First-principles data

gamma-tellurium dioxide | r²SCAN | thermal expansion coefficient along the a axis at 300 K: 13.5 10⁻⁶/K | b-axis CTE at 300 K: 31.0 10⁻⁶/K | linear thermal expansion coefficient along the c axis at 300 K: 6.5 10⁻⁶/K [measured: TeO2 (amorphous): linear thermal expansion coefficient = 15.5 10⁻⁶/K; TeO2 (paratellurite, P41212): linear thermal expansion coefficient = 5.6 10⁻⁶/K (along c, 298 K)]